{"formula": "a-SiO₂ with a surface OH coverage of 4.1 per nm²", "case": "TiI4 adsorbed on a full inhibitor layer of (dimethylamino)trimethylsilane (bound by SiMe3(NMe2) + H* → SiC3H9* + C2H7N; 2.8 per nm²), less one molecule per cell,, supercell area 1.45 nm², p_gas = 10 Pa", "xc": "transition-state theory on r²SCAN+rVV10", "remark": "not checked against measurements; one patch of a glass that a learned potential made; the slab has a lower form; with estimated vibrations", "log10(θ) at adsorption-desorption equilibrium for the intact molecule, 400 °C, reactions ignored": -10.3}
{"formula": "bare Cu(111) surface", "case": "(2,4-dimethylpentadienyl)(ethylcyclopentadienyl)ruthenium adsorbed on a full inhibitor layer of acetylacetone (enol) (bound by Hacac → C5H7O2* + ½ H2; 2.7 per nm²), less one molecule per cell,, supercell area 1.48 nm², p_gas = 10 Pa", "xc": "transition-state theory on rev-vdW-DF2//r²SCAN+rVV10", "remark": "not checked against measurements; with estimated vibrations", "log10(θ) at adsorption-desorption equilibrium for the intact molecule, 250 °C, reactions ignored": -6.9}
{"formula": "bare Ru(0001) surface", "case": "tetrakis(dimethylamido)hafnium adsorbed on a full inhibitor layer of phenol (bound by phenol → C6H5O* + ½ H2; 2.5 per nm²), less one molecule per cell,, supercell area 1.57 nm², p_gas = 10 Pa", "xc": "transition-state theory on r²SCAN+rVV10", "remark": "not checked against measurements; with estimated vibrations", "log10(θ) at adsorption-desorption equilibrium for the intact molecule, 250 °C, reactions ignored": -5.1}
{"formula": "a-HfO₂ with a surface OH coverage of 6.7 per nm²", "case": "tetrakis(dimethylamido)hafnium adsorbed on a full inhibitor layer of benzoic acid (bound by PhCOOH + OH* → C7H5O2* + H2O; 5.0 per nm²), supercell area 1.19 nm², p_gas = 10 Pa", "xc": "transition-state theory on rev-vdW-DF2//r²SCAN+rVV10", "remark": "not checked against measurements; one patch of a glass that a learned potential made; with estimated vibrations", "log10(θ) at adsorption-desorption equilibrium for the intact molecule, 250 °C, reactions ignored": -9.8}
{"formula": "bare W(110) surface", "case": "HfCl4 adsorbed on a full inhibitor layer of butanethiol (bound by BuSH → C4H9S* + ½ H2; 6.1 per nm²), supercell area 1.48 nm², p_gas = 10 Pa", "xc": "transition-state theory on optB88-vdW//r²SCAN+rVV10", "remark": "not checked against measurements; with estimated vibrations", "log10(θ) at adsorption-desorption equilibrium for the intact molecule, 250 °C, reactions ignored": -9.3}
{"formula": "bare TiN(100) slab", "case": "(ethylcyclopentadienyl)(pyrrolyl)ruthenium adsorbed on a full inhibitor layer of acetylacetone (enol) (bound by Hacac → C5H7O2* + ½ H2; 3.4 per nm²), supercell area 1.78 nm², p_gas = 10 Pa", "xc": "transition-state theory on rev-vdW-DF2//r²SCAN+rVV10", "remark": "not checked against measurements; its electronic state is in doubt; with estimated vibrations", "log10(θ) at adsorption-desorption equilibrium for the intact molecule, 250 °C, reactions ignored": -10.1}